Compound & Symmetry & Functional & Excess enthalpy over a mechanical mixture of Cmcm Fe$_{2}$Ga and Cmcm Ru$_{2}$Ga [meV atom⁻¹] \\
\hline
FeGa$_{2}$Ru$_{3}$ & Amm2, no. 38 & PET-OMat-S (machine-learned potential) & -7.713 \\